With GFN1-xTB (tight binding), we obtain for triclinic CGe$_5$Si$_6$ [P1] an energy of mixing from SiGe and SiC in the Imm2 structure of 49.50 meV/atom.